First-principles data

formula & theory & energy relative to the starting structure [eV] \\
\hline
Si: the Si(001) surface with 2 Ge, 1 Sb and 1 Si added, structure c2051f & PBEsol & -0.11 \\